Calculated properties

Calculations on Al substituting for Ga (next to 1 Ga and 3 Ir) in Sc3IrGa3 (C2/m) (1 in 18) with r2SCAN yield a substitutional energy of -0.10 eV.
Calculations on a (101)-oriented Ir5MoTi4 surface (P4/mmm, no. 123) (slab thickness = 8.5 Å) with HISS yield an electronic density of states near the Fermi level (within about 0.2 eV) of 0.399 states/eV per atom.
Calculations on CoMg2Li9O3 (P-3m1, no. 164) with vdW-DF2 yield a magnetic moment per atom of 0.06 μB/atom.
With PBEsol, we obtain for the (10-11) surface of Mo6Cr7 (R-3m) (4.1 Å film) (remark: doubtful) an electronic density of states near the Fermi level (within about 0.2 eV) of 1.441 states/eV per atom, a spin polarisation in the vicinity of the Fermi level of 1.71 % and a maximum local spin moment of 2.255 μ_B.
With PBEsol, we obtain for Co6CuAu11In12 (P31m) a lattice parameter along the a axis of 7.633 angstrom and a cell length c of 10.92 angstrom.
Calculations on a (11-20)-oriented PrKS2 surface (R-3m, no. 166) (slab thickness = 4.1 Å) with PBEsol (remark: doubtful: differences from other cells or methods may come from unequal k-meshes, smearings or other settings) yield a maximum local spin moment of 1.953 μ_B.
With LDA, we obtain for a (100)-oriented GaCu7Si2 surface (I4/mmm, no. 139) (slab thickness = 7.9 Å) an electronic density of states near the Fermi level (within about 0.2 eV) of 0.338 states/eV per atom.
Calculations on Cu_Mg (13-fold site) in Sn2CoMg6 (P-62m, no. 189) (1-in-18 replacement) with EV93 yield an electronic density of states near the Fermi level (within about 0.4 eV) of 0.462 states/eV per atom.
With r2SCAN, we obtain for Sc substituting for Mg (site 1 of 2) in Mg2SiO4 (P-3m1) (1 in 8) a lattice parameter along the a axis of 6.030 angstrom, a cell length c of 4.757 angstrom, an average distance from the dopant site to its 6 nearest neighbors of 2.265 angstrom and a volume change per atom of 3.214 %.
With PBEsol, we obtain for a (110)-oriented Pd3Cs2S4 surface (Fmmm, no. 69) (slab thickness = 10.8 Å) a surface energy per unit area of 0.82 J/m².
Calculations on a (100)-oriented Ga2InP3 surface (C2, no. 5) (slab thickness = 11.8 Å) with HSE06 yield a valence band maximum below the vacuum level of 5.64 eV.
With PBEsol, we obtain for a (11-20) film of BaPdAgZn (about 9 Å thick, with Mg for the outermost Ag) (remark: doubtful) an electronic density of states near the Fermi level (within about 0.2 eV) of 0.504 states/eV per atom.
With PBEsol, we obtain for a (10-11)-oriented RaAs2O6 surface (P-31m, no. 162) (slab thickness = 13.9 Å) a theoretical minimum vertical band gap of 2.964 eV.
With r2SCAN+SOC, we obtain for Ga_In (site 1 of 2) in In3CuAu12 (P4/mmm, no. 123) (1-in-6 replacement) (remark: doubtful: it includes the strain energy of another functional's geometry) a substitutional energy of 0.41 eV.
Calculations on AuCo2Sc4 (R-3m, no. 166) with PET-OMat-S (machine-learned potential) yield an incompressibility of 92 GPa.
Calculations on V3Co7 (C2/m) with r2SCAN yield a shortest nearest-neighbor distance of 2.394 angstrom.
With PBEsol+D3(BJ), we obtain for InSb3SeTe5 (R3m, no. 160) an electronic density of states near the Fermi level (within about 0.4 eV) of 0.183 states/eV per atom.
With r2SCAN, we obtain for a (100)-oriented ZnHgMg2Se4 surface (I-42m, no. 121) (slab thickness = 11.9 Å) (remark: doubtful: it includes the strain energy of another functional's geometry) a surface energy per unit area of 0.83 J/m².
With r2SCAN+rVV10, we obtain for a (001)-oriented CrCaO3 surface (Pnma, no. 62) (slab thickness = 7.8 Å) (remark: not the ground state) an electronic density of states near the Fermi level (within about 0.2 eV) of 0.353 states/eV per atom, a spin polarisation in the vicinity of the Fermi level of 100 % and a maximum local spin moment of 2.186 μ_B.
Calculations on RhNb (P2/m, no. 10) with PBEsol yield a lattice parameter along the a axis of 4.832 angstrom, a lattice constant b of 2.821 angstrom, a cell length c of 6.971 angstrom, a mass density of 10.58 g/cm³, an average distance from each atom to its closest neighbor of 2.726 angstrom and a β angle of the conventional unit cell of 104.0 degrees.
With PET-MAD-S 1.6 (machine-learned potential), we obtain for neutral Al_C (site 1 of 2) in Al2W3Zr3C4 (P-3m1, no. 164) (48 atoms per supercell, pure elements as reference) a ΔEf of 4.78 eV.
With PET-OMat-S (machine-learned potential), we obtain for Ta3C2 (R-3c, no. 167) a G_VRH of 128.4 GPa, an isotropic Young's modulus in the Voigt–Reuss–Hill (VRH) scheme of 333.1 GPa, an elastic stiffness constant C11 of 424.6 GPa, an elastic stiffness constant C12 of 179.1 GPa, an elastic stiffness constant C13 of 203.2 GPa and an elastic stiffness constant C33 of 444.8 GPa.
With MEAM (force field), we obtain for Co5Ti (Cmmm, no. 65) (remark: doubtful: it relaxed to a cell whose proportions differ from the given one's by over 8%) a G_VRH of 78.91 GPa, an isotropic Young's modulus in the Voigt–Reuss–Hill (VRH) scheme of 208.3 GPa, a Poisson's ratio (Hill) of 0.320, a vL (polycrystal) of 6.006 km/s, an isotropic aggregate VS of 3.089 km/s and a Debye temperature ΘD from the average sound velocity of 456.8 K.
With r2SCAN, we obtain for a (010)-oriented HgCd4SeTe4 surface (Cm, no. 8) (slab thickness = 6.8 Å) a valence band maximum below the vacuum level of 5.46 eV.
With r2SCAN, we obtain for a (100)-oriented GaAg2Ca surface (Pnma, no. 62) (slab thickness = 11.6 Å) an average distance from each atom to its closest neighbor of 2.740 angstrom, a film thickness t from the outermost nuclear positions of 10.89 angstrom and a shortest nearest-neighbor distance of 2.615 angstrom.
Calculations on a (100)-oriented SnFr2I4 surface (I4/mmm, no. 139) (slab thickness = 9.2 Å) with MS0 yield an E_vac − E_CBM of 3.37 eV.
With r2SCAN, we obtain for a (11-20)-oriented InScN2 surface (P3m1, no. 156) (slab thickness = 3.6 Å) a valence band maximum below the vacuum level of 4.62 eV.
With PBEsol, we obtain for hcp palladium (P63/mmc, no. 194) (remark: doubtful) an electronic density of states near the Fermi level (within about 0.4 eV) of 1.911 states/eV per atom.
With PBEsol, we obtain for neutral Ca_Na in InCa3Na3P4 (P63mc, no. 186) (44 atoms/cell) a theoretical width of the largest electronic gap close to EF of 0.839 eV and a theoretical highest occupied to lowest unoccupied eigenvalue gap of 0.000 eV.
Calculations on a 2D form of SnW2S5Te (Cm, no. 8) (1-layer-thick film) with r2SCAN+rVV10 yield a cleavage energy of 0.34 J/m².
Calculations on a thin film exposing the (11-20) face of Sr2AsI (≈9-Å-thick layer with the outermost As substituted by N, indices in the ordered crystal's lattice basis) with HSEsol yield a theoretical bandgap of 1.61 eV.
Calculations on VGa2Al8 (P-1) with LDA yield an electronic density of states near the Fermi level (within about 0.4 eV) of 0.433 states/eV per atom.